CuAg3Sb4 in Cm by DFT-HSE06 (remark: doubtful: it includes the strain energy of another functional's geometry) => ΔE_mix vs. Cmcm AgSb and Cmcm CuSb 12.24 meV atom⁻¹